Calculated properties

tetragonal Rh-Ni-Cu compound RhNiCu₂ [I-4m2] by PBEsol => heat of formation 0.1 eV per atom
Hf6ZrTiN2 [Fm-3m] by HSE06 => heat of formation -0.7 eV per atom
monoclinic Hg₃STe₂ [C2] by HSE06 => heat of formation -0.2 eV per atom
monoclinic silver gallium sulfide Ag₂GaS₃ [Cc] by r2SCAN-L (remark: doubtful: it includes the strain energy of another functional's geometry) => heat of formation -0.4 eV per atom
hexagonal lithium strontium phosphide LiSrP [P6₃/mmc] by r2SCAN => heat of formation -1.2 eV per atom
Mg3V2O8 [R-3m] by LDA => heat of formation -3.0 eV per atom
monoclinic Ni-Cu-Ag-Al compound Ni₂CuAg₅Al₂ [Pm] by WC => heat of formation 0.1 eV per atom
tetragonal Sr₄SbTe₂Cl [I4/mmm] by mBEEF (remark: doubtful: it includes the strain energy of another functional's geometry) => heat of formation -1.9 eV per atom
rhombohedral copper niobium vanadium oxide Cu₂NbVO₆ [R3] by RPA@r2SCAN => heat of formation -1.9 eV per atom
monoclinic Mg₂Si₃O₈ [C2/m] by r2SCAN => heat of formation -2.9 eV per atom
monoclinic Pd-Au-Al compound PdAu₃Al [C2/m] by PBEsol => heat of formation -0.3 eV per atom
VPtGa [I4mm] by PBEsol => heat of formation -0.5 eV per atom
monoclinic strontium calcium indium arsenide Sr₂CaIn₂As₄ [C2/m] by r2SCAN => heat of formation -1.0 eV per atom
orthorhombic Sr-Ni-Mg-Zn compound Sr₂Ni₄Mg₅Zn [Cmmm] by BLYP => heat of formation -0.2 eV per atom
hexagonal Sc-Rh-Ga compound Sc₂RhGa₃ [P6₃/mmc] by HSE06 (remark: doubtful: it includes the strain energy of another functional's geometry) => heat of formation -0.9 eV per atom
Mg2CrFeAl2O8 [Imm2] by PBEsol (remark: not the ground state) => heat of formation -2.4 eV per atom
BaSr3Sn2Te6 [P1] by SOGGA (remark: doubtful: it includes the strain energy of another functional's geometry) => heat of formation -1.2 eV per atom
tetragonal Sc-Zr-Cu compound ScZr₄Cu [P4/mmm] by rMS-RPBEl (remark: doubtful: it includes the strain energy of another functional's geometry) => heat of formation 0.0 eV per atom
tetragonal AgBO₂ [I-42d] by SevenNet-l3i5 (machine-learned potential) => heat of formation -1.4 eV per atom
LaIrIn2 [Cmcm] by rev-vdW-DF2 (remark: doubtful: it includes the strain energy of another functional's geometry) => heat of formation -0.5 eV per atom
tetragonal Pd-Zn-Al compound Pd₅Zn₄Al [P4/mmm] by SG4 (remark: doubtful: it includes the strain energy of another functional's geometry) => heat of formation -0.6 eV per atom
hexagonal Ca-Mg-Ir compound Ca₂Mg₃Ir [P6₃/mmc] by vdW-DF-cx (remark: doubtful: it includes the strain energy of another functional's geometry) => heat of formation -0.2 eV per atom
trigonal magnesium tantalum niobium oxide Mg₄TaNbO₉ [P3c1] by MACE-MPA-0 (machine-learned potential) => heat of formation -2.9 eV per atom
monoclinic barium aluminum niobium oxide BaAlNbO₅ [C2/c] by SevenNet-0 (machine-learned potential) => heat of formation -2.9 eV per atom